First-principles data

HSE06 on r2SCAN geometries gives a Ga atom (bonded to 4 O; to 5 O without the defect; 2.95 Å from the defect) at an O vacancy with two H 4.2 and 7.2 Å away (charge +2; as one H on metal and a hydroxyl; the missing O was bonded to 3 Ga; the metals nearest to the vacant site are Ga at 1.9 Å, Ga at 2.2 Å, Ga at 2.3 Å, Ga at 3.0 Å and Ga at 3.0 Å) in amorphous In-Ga oxide (In:Ga = 1:5) (remark: such values missed their lab check; a learned potential made the glass) a NQCC C_Q for Ga-71 of 23.5 MHz.
HSE06 on r2SCAN geometries predicts that a Ga atom (bonded to 4 O; 3.25 Å from the defect) at an O vacancy with two H 3.4 and 5.8 Å away (charge +2; as one H on metal and a hydroxyl; the missing O was bonded to 2 Ga and 1 Zn; the metals nearest to the vacant site are Ga at 1.7 Å, Ga at 2.0 Å, Zn at 2.2 Å, Ga at 3.3 Å and Zn at 3.4 Å) in amorphous gallium zinc oxide with an atomic Ga:Zn ratio of 2:1 (remark: such values missed their lab check; a learned potential made the glass; includes a lasting rearrangement of the glass) has a NQCC C_Q for Ga-71 of 4.8 MHz.
r2SCAN predicts that a Ga atom (with a share of the trapped electrons; neighbours O at 1.78, 1.93 and 1.94 Å; nearest metal Ga at 2.39 Å; 2.5 Å from the defect) at an O vacancy holding one H (charge -1; as H on metal; the missing O was bonded to 3 Ga; nearest metals Ga at 1.9 Å, Ga at 2.2 Å, Ga at 2.5 Å, Ga at 2.5 Å and Ga at 2.9 Å) in amorphous indium gallium oxide with an atomic In:Ga ratio of 1:2 (remark: such values missed their lab check; a learned potential made the glass; metals trap two of the electrons, and in HSE06 such forms are almost never as stable as charge +1; includes a lasting rearrangement of the glass) has a NQCC C_Q for Ga-71 of -27.8 MHz and a η_Q of 0.08.
r2SCAN gives a Ga atom (bonded to 5 O; 3.22 Å from the defect) at an O vacancy (charge +2; the missing O was bonded to 3 Ga; nearest metals Ga at 1.7 Å, Ga at 2.4 Å, Ga at 2.7 Å, Ga at 2.9 Å and Ga at 3.2 Å) in amorphous gallium zinc oxide with an atomic Ga:Zn ratio of 5:1 (remark: such values missed their lab check; a learned potential made the glass) a NQCC C_Q for Ga-71 of 15.4 MHz and a η_Q of 0.85.
LAK on r2SCAN geometries gives a Ga atom (bonded to 4 O; 2.54 Å from the defect) at interstitial H (charge -1; as a hydroxyl; nearest metals Ga at 2.5 Å, Ga at 2.6 Å, In at 2.8 Å, Ga at 2.8 Å and Ga at 3.6 Å) in amorphous In-Ga-Zn oxide (In:Ga:Zn = 1:4:1) (remark: such values missed their lab check; a learned potential made the glass; metals trap two of the electrons, and in HSE06 such forms are almost never as stable as charge +1) a NQCC C_Q for Ga-71 of -20.2 MHz.
LAK on r2SCAN geometries predicts that a Ga atom (bonded to 4 O; 3.60 Å from the defect) at interstitial H (charge -1; as H on metal; nearest metals Ga at 1.6 Å, Ga at 2.5 Å, Ga at 3.0 Å, Ga at 3.2 Å and Ga at 3.3 Å) in glassy Ga2O3 (remark: such values missed their lab check; a learned potential made the glass; usually not the lowest form at this charge; includes a lasting rearrangement of the glass) has a NQCC C_Q for Ga-71 of 9.1 MHz.